surface-bound BH on the (100) facet of rhodium, in-plane cell area 1.16 nm²
functional: rev-vdW-DF2
average formation energy per adsorbate at a coverage of 16.3 nm⁻², relative to gas-phase BH3 and H2: -2.00 eV
average formation energy per adsorbate at a coverage of 21.5 nm⁻², relative to gas-phase BH3 and H2: -1.72 eV
average formation energy per adsorbate at a coverage of 23.2 nm⁻², relative to gas-phase BH3 and H2: -1.60 eV

OH-covered Al/Cu-terminated η2-CuAl(001) surface (axes b < c < a), in-plane cell area 1.23 nm²
functional: optB88-vdW//rev-vdW-DF2
remark: not checked against measurements
average formation energy per adsorbate at a coverage of 0.8 nm⁻², relative to gas-phase H2O and H2: -1.57 eV

P adlayer on the Al-terminated NiAl(100) surface, in-plane cell area 1.0 nm²
functional: RPBE//rev-vdW-DF2
remark: not checked against measurements
average formation energy per adsorbate at a coverage of 14.1 nm⁻², relative to gas-phase PH3 and H2: -0.26 eV

overlayer of NH2 on Al-terminated Ni2Al3(10-11), in-plane cell area 1.21 nm²
functional: optB88-vdW//rev-vdW-DF2
remark: not checked against measurements; the surface itself rearranges
average formation energy per adsorbate at a coverage of 10.8 nm⁻², relative to gas-phase NH3 and H2: -1.05 eV
average formation energy per adsorbate at a coverage of 11.6 nm⁻², relative to gas-phase NH3 and H2: -0.95 eV
average formation energy per adsorbate at a coverage of 13.2 nm⁻², relative to gas-phase NH3 and H2: -0.81 eV